Simulation summary

r2SCAN meta-GGA run on molybdenum trioxide (MoO3) (P63) finished: frequency of the most intense IR-active phonon = 714 cm^-1, band strength A of the most intense IR absorption = 3572 km/mol, IR intensity summed over all modes = 6390 km/mol, highest polar longitudinal optical phonon frequency = 939 cm^-1
r2SCAN+U and HSE06 run on Y2VO5 (C2/c) finished: frequency of the most intense IR-active phonon = 509 cm^-1, band strength A of the most intense IR absorption = 1132 km/mol, IR intensity summed over all modes = 8066 km/mol, highest polar longitudinal optical phonon frequency = 880 cm^-1
r2SCAN+U and HSE06 run on BiCoO(PO4) (P21/c) finished: frequency of the most intense IR-active phonon = 1022 cm^-1, band strength A of the most intense IR absorption = 1073 km/mol, IR intensity summed over all modes = 6456 km/mol, highest polar longitudinal optical phonon frequency = 1117 cm^-1
r2SCAN+rVV10 and r2SCAN run on Sr4TeS3 (R-3m) finished: frequency of the most intense IR-active phonon = 181 cm^-1, band strength A of the most intense IR absorption = 1500 km/mol, IR intensity summed over all modes = 2481 km/mol, highest polar longitudinal optical phonon frequency = 275 cm^-1
r2SCAN meta-GGA run on Be3(AsO4)2·2H2O (C2/c) finished: frequency of the most intense IR-active phonon = 3287 cm^-1, band strength A of the most intense IR absorption = 2599 km/mol, IR intensity summed over all modes = 15440 km/mol, highest polar longitudinal optical phonon frequency = 3682 cm^-1
r2SCAN meta-GGA run on CuCNH2S2 (P212121) finished: frequency of the most intense IR-active phonon = 3391 cm^-1, band strength A of the most intense IR absorption = 1004 km/mol, IR intensity summed over all modes = 4378 km/mol, highest polar longitudinal optical phonon frequency = 3532 cm^-1
r2SCAN meta-GGA run on Sc2SiO4(CO3) (P-1) finished: frequency of the most intense IR-active phonon = 1490 cm^-1, band strength A of the most intense IR absorption = 1739 km/mol, IR intensity summed over all modes = 11165 km/mol, highest polar longitudinal optical phonon frequency = 1571 cm^-1
r2SCAN meta-GGA run on BaSrGeO4 (P212121) finished: frequency of the most intense IR-active phonon = 707 cm^-1, band strength A of the most intense IR absorption = 483 km/mol, IR intensity summed over all modes = 3935 km/mol, highest polar longitudinal optical phonon frequency = 813 cm^-1
r2SCAN meta-GGA run on YScO2(O2) (Cm) finished: frequency of the most intense IR-active phonon = 293 cm^-1, band strength A of the most intense IR absorption = 747 km/mol, IR intensity summed over all modes = 4108 km/mol, highest polar longitudinal optical phonon frequency = 923 cm^-1
r2SCAN and PBEsol+U run on Zn3MnSe4 (I-42m) finished: frequency of the most intense IR-active phonon = 199 cm^-1, band strength A of the most intense IR absorption = 660 km/mol, IR intensity summed over all modes = 1368 km/mol, highest polar longitudinal optical phonon frequency = 246 cm^-1
r2SCAN meta-GGA run on α-zinc borate phosphate finished: frequency of the most intense IR-active phonon = 1216 cm^-1, band strength A of the most intense IR absorption = 1445 km/mol, IR intensity summed over all modes = 8302 km/mol, highest polar longitudinal optical phonon frequency = 1329 cm^-1
r2SCAN+U and HSE06 run on elpasolite K2NaCrF6 finished: frequency of the most intense IR-active phonon = 543 cm^-1, band strength A of the most intense IR absorption = 1266 km/mol, IR intensity summed over all modes = 1964 km/mol, highest polar longitudinal optical phonon frequency = 615 cm^-1
r2SCAN and PBEsol run on Gd2OSe2 (Pnma) finished: frequency of the most intense IR-active phonon = 318 cm^-1, band strength A of the most intense IR absorption = 597 km/mol, IR intensity summed over all modes = 2881 km/mol, highest polar longitudinal optical phonon frequency = 481 cm^-1
r2SCAN meta-GGA run on magnesium molybdate (MgMoO4) (P2/c) finished: frequency of the most intense IR-active phonon = 665 cm^-1, band strength A of the most intense IR absorption = 1327 km/mol, IR intensity summed over all modes = 6476 km/mol, highest polar longitudinal optical phonon frequency = 899 cm^-1
r2SCAN meta-GGA run on Ca5Ga2As6 (Pbam) finished: frequency of the most intense IR-active phonon = 190 cm^-1, band strength A of the most intense IR absorption = 1025 km/mol, IR intensity summed over all modes = 4231 km/mol, highest polar longitudinal optical phonon frequency = 269 cm^-1
r2SCAN meta-GGA run on niobium nitride (NbN) (I41md) finished: frequency of the most intense IR-active phonon = 514 cm^-1, band strength A of the most intense IR absorption = 553 km/mol, IR intensity summed over all modes = 998 km/mol, highest polar longitudinal optical phonon frequency = 564 cm^-1